Simulation summary

## ScZrPd6 in P4/mmm
OFR2 results
remark: doubtful
electronic density of states near the Fermi level (within about 0.4 eV): 0.355 states/eV per atom